Simulation summary

[SG4] monoclinic RuNi3Nb8 in No. 12 (remark: doubtful: the cell and its end members may not have kept one structure): mixing enthalpy with respect to I4/mmm Nb2Ru and I4/mmm Nb2Ni = 41.23 meV/atom